crystal  symmetry  functional  remark  maximum magnetic moment on an individual atom [μ_B]  Js [T]  ferromagnetic stabilization energy relative to the lowest competing magnetic order [meV per magnetic atom]
NbSiBr7  P3  r2SCAN+D4  the magnetic order is undecided  0.61  0.04  0.0